At the LAK on r2SCAN geometries level, an O atom (bonded to 3 In and 1 Ga; 3.62 Å from the defect) at an O vacancy holding one H (charge +1; as H on metal; the missing O was bonded to 1 In, 1 Ga and 2 Zn; nearest metals Ga at 2.0 Å, Zn at 2.2 Å, Zn at 2.4 Å, In at 3.0 Å and Ga at 3.1 Å) in amorphous InGaZnO4 (remark: such values missed their lab check; a learned potential made the glass) shows a ¹⁷O NMR quadrupolar coupling parameter C_Q of -2.20 MHz.
According to DFT-r2SCAN, a Zn atom (bonded to 5 O; 3.95 Å from the defect) at interstitial H (charge -1; as H on metal; nearest metals Ga at 1.7 Å, Ga at 1.7 Å, Ga at 2.8 Å, Ga at 3.1 Å and Zn at 3.3 Å) in amorphous In-Ga-Zn-O (In:Ga:Zn = 2:1:1) (remark: not checked against measurements; a learned potential made the glass; usually not the lowest form at this charge; without the cell's charged background, about 0.2 eV higher per unit of positive charge; with the core hole its sign may differ) has a Zn 1s binding energy shift without final-state effects, relative to the Zn average in the defect-free film of -0.20 eV and an initial-state Zn 1s core-level binding energy shift relative to the same atom in the defect-free structure of 0.11 eV.
According to optB88-vdW//rev-vdW-DF2, the reaction MoCp(CO)3* → MoCp(CO)2* + CO* on Mo(110) (remark: the same calculation in rev-vdW-DF2 missed its lab check) has an activation energy from the adsorbed reactant of 0.46 eV.
At the HSE06 on r2SCAN geometries level, an O atom (bonded to 1 In and 2 Ga at 1.83 to 2.07 Å) in amorphous indium-gallium oxide (1:1 In:Ga) (defect-free quenched configuration #2) (remark: such values missed their lab check; a learned potential made the glass) shows a ¹⁷O NMR quadrupolar coupling parameter C_Q of 5.92 MHz.
According to HSE06//r2SCAN+rVV10, Si(111), with one H on each top Si atom (remark: a thin slab's edges, which may be those of its other face) has an E_VBM − E_vac of -5.15 eV and a vacuum-aligned conduction band minimum of -3.45 eV.
At the r2SCAN+rVV10 level, the reaction HF(g) → HF(surface, split or whole) on initially bare β-Si3N4(10-10), after adsorbing 2.3 HF per nm² (1.32 nm² cell) (remark: not checked against measurements; a rebuilt layer, which a real surface needn't reach) shows a mean reaction energy between zero coverage and this coverage of -4.93 eV and an average ΔE of reaction over the coverage range from 1.5 per nm² to the present coverage of -5.01 eV.
According to PBE0-D3(BJ)//ωB97X-D3(BJ), the gas-phase ion-pair formation e⁻ + AsMe2Ph → AsMe2⁺ + Ph⁻ + e⁻ (remark: not checked against measurements) has a thermochemical threshold E_th(0 K) of 10.08 eV.
According to r2SCAN+rVV10, the reaction Br(g) → Br(surface) on Br-adsorbed Cu(110) (θ = 16.7 Br/nm², initially adsorbate-free surface) (A = 0.72 nm² per surface cell) (remark: this method missed its lab check; a rebuilt layer, which a real surface needn't reach) has a mean reaction energy between zero coverage and this coverage of -2.64 eV.
At the RPBE level, a regular Al-O bond near the interface of Al2O3 on Ga-terminated GaAs(001) (1.2 Å into the amorphous Al2O3 from interface 1, the upper cation-terminated (001) face of GaAs against Al2O3, total charge 0, reaction: Al-O + H2 → Al-H + H-O) (remark: one path at one site in one model; not checked against measurements) shows an initial-state energy, E_IS, with the lone neutral site and H2 in the gas phase as the energy zero of 1.01 eV, an E_TS relative to neutral site + H2(g) of 1.94 eV and a final-state energy relative to the isolated neutral site and gas-phase H2 of 1.46 eV.
At the DFT-HSE06 level, Hf_Al in α-aluminium oxide (charge 0, spin 1/2, about C3 symmetry, nucleus: O with 3 Al at 1.84 to 2.00 Å and 1 Hf at 2.17 Å, 2.17 Å from the atom with the most spin, mean of 3 alike) shows a ¹⁷O principal hyperfine coupling constant (smallest in magnitude) of -10.2 MHz, an oxygen-17 hyperfine interaction tensor eigenvalue with the middle absolute value of -10.5 MHz, an oxygen-17 hyperfine interaction tensor eigenvalue farthest from zero of -18.0 MHz and a core-polarization contribution to the ¹⁷O isotropic hyperfine coupling constant of 1.15 MHz.
At the ωB97M-V//ωB97X-D3(BJ) level, the gas-phase dissociation InH(NMe2)2⁺ → InH(NMe2)⁺ + NMe2 (remark: not checked against measurements) shows a fragmentation energy at 0 K of 1.82 eV.
According to rev-vdW-DF2, the reaction Al(N(CH3)2)Br2* → AlBr2* + N(CH3)2* on Al/Sc-terminated Al3Sc(111) has a transition-state Al–N bond length for the bond being broken of 2.98 Å, a modulus of the imaginary harmonic frequency of the transition structure on a rigid slab of 102 cm⁻¹, a net Bader charge on the adsorbate in the activated complex of -1.43 e and a zero-point vibrational energy correction to the forward reaction barrier of -0.08 eV.
At the r2SCAN with spin–orbit coupling + Boltzmann transport with a constant mean free path level, B20 AuBe (r2SCAN-relaxed structure) (remark: not checked against measurements) shows a three-axis average of the transverse orbital MR at a field-mean free path product of 100 T nm of 2.1 %, a three-axis average of the transverse orbital MR at a field-mean free path product of 1000 T nm of 63 %, an orbital magnetoresistance with field parallel to current (average of three axes, B times mean free path = 100 T nm) of 0.75 % and an orbital magnetoresistance with field parallel to current (average of three axes, B times mean free path = 1000 T nm) of 16 %.
According to DD-PBE0 on HSE06 geometries, Cr_Ga in beta-gallia (charge +1, spin 1, on the Ga site with 6 O at a mean 2.00 Å, about Cs symmetry, nucleus: Ga with 6 O at 1.93 to 2.10 Å, 3.06 Å from the atom with the most spin, mean of 2 alike) (remark: the isotropic part lacks core polarization) has a ⁶⁹Ga isotropic hyperfine coupling of 32.0 MHz and a Ga-69 dipolar hyperfine constant A_dip (A∥ = A_iso + 2A_dip) of 1.42 MHz.
At the DFT-r2SCAN level, a Si dangling bond (backed by three Si, a centre of the Pb family) near the interface of nitrided SiO2 on Si(110) (0.8 Å into the Si from interface 1) (remark: one site in one model; shallow levels aren't counted) shows a thermodynamically stable charge state with the Fermi level at the Si valence band maximum of 0.00 e and a most stable charge state for a Fermi level at the Si conduction-band edge of -1 e.
At the rev-vdW-DF2 level, H2 adsorbed on Ru(0001) precovered with 1.9 dmbd per nm² (1.59 nm² cell, dmbd: 2,3-dimethylbutadiene) (remark: this method missed its lab check on clean surfaces; an adsorbed state may be short-lived) shows an adsorption energy (negative values indicate binding) of -0.47 eV.
According to HSE06-D3//r2SCAN+rVV10, 1,3-dimethylimidazol-2-ylidene adsorbed on amorphous SiO2 with 4.1 OH per nm² (coverage 0.69 per nm², intact) (remark: the same calculation in r2SCAN+rVV10 missed its lab check; one small patch, and a learned potential made the glass; the surface is metastable, as it has a lower form; at best metastable, as a reacted form is lower in r2SCAN+rVV10) has an E_ads (negative for stable adsorption) of -1.29 eV.
According to DFT-r2SCAN, TiN (titanium mononitride) (space group Fm-3m) ([100] tensile test at a constant confining pressure of 8 GPa, other stresses relaxed, stress and strain measured from the hydrostatically compressed state) (remark: not checked against measurements; in r2SCAN an instability sets in before the peak) has an ideal tensile strength (ITS, first local maximum in true stress) of 40.5 GPa and an engineering strain corresponding to the ideal tensile strength of 15 %.
At the PBE0-D3(BJ)//ωB97X-D3(BJ) level, the gas-phase ion-pair formation e⁻ + IrCp(C4H6) → IrCp⁻ + 1,3-C4H6⁺ + e⁻ (ligand: butadiene) (remark: not checked against measurements) shows a thermochemical threshold E_th(0 K) of 12.37 eV.
According to r2SCAN+rVV10, an unsupported r-HfO2(111) film (R3, 5 cation layers) (indexed on a 5.1 × 5.1 × 5.1 Å cell, with 1 × (OH⁻ added on the positive face and H⁺ added on the negative face) per 44 Å² cell, faces named by its polarization as cut) (remark: not checked against measurements; the film left that phase as it relaxed, and what it became depends on the search) has a distance between cation planes 1 and 2, counting from the positively polarised side of 2.968 Å, a distance between cation planes 2 and 3, counting from the positively polarised side of 2.955 Å, a distance between cation planes 3 and 4, counting from the positively polarised side of 2.965 Å and a distance between cation planes 4 and 5, counting from the positively polarised side of 2.952 Å.
At the DFT-r2SCAN level, Ru_Ti in TiB2 (titanium diboride) (space group P6/mmm) shows a Ru Bader charge of 0.27 e, a μ(Ru) of 0.0 μ_B, a relaxation volume of -0.2 Å³, a nearest Ru–B separation of 2.39 Å and a nearest Ru–Ti separation of 3.03 Å.
At the DFT-PBEsol level, polar orthorhombic (Pca21) HfO2 with uncompensated vacancies on 3.12% of the O sites (stress-free, Hf32O62 cell, uniform polarization reversal with oxygen crossing the cation planes, through Pbcm) (remark: the same calculation in r2SCAN+rVV10 missed its lab check; real films switch at far lower fields) shows a homogeneous-switching coercive field from the path's steepest slope, forward of 16.3 MV/cm and a backward-switching intrinsic E_c, from the steepest gradient of the energy–polarization path of 16.3 MV/cm.
At the harmonic transition-state theory on r2SCAN+rVV10//rev-vdW-DF2 level, H transfer from adsorbed Cp to the Al/Co-terminated CoAl(110) surface to form cyclo[CCHCHCHCH]* and H* (remark: the same calculation in rev-vdW-DF2 missed its lab check on barriers; the slab's lower magnetic state isn't used) shows a log10(k_f/s⁻¹) at 200 °C of 5.7, a log10(k_f/s⁻¹) at 300 °C of 7.1, a log10(k_f/s⁻¹) at 400 °C of 8.1 and a base-10 logarithm of the per-site reverse rate constant in s⁻¹ at 300 °C and unit coverages of 8.1.
According to r2SCAN+rVV10, polar orthorhombic HfO2 whose cation sites are 3.12% Gd and 3.12% Sc, with 1.56% of the O sites vacant to compensate (cell and ions relaxed to zero stress, single Hf30GdScO63 SQS cell, single-domain state, 1 along the long axis, 3 along P measured from the fluorite phase) (remark: not checked against measurements) has an elastic modulus C11 of 391 GPa, an elastic modulus C22 of 400 GPa, an elastic modulus C33 of 397 GPa, an elastic modulus C23 of 133 GPa, an elastic modulus C13 of 120 GPa and an elastic modulus C12 of 155 GPa.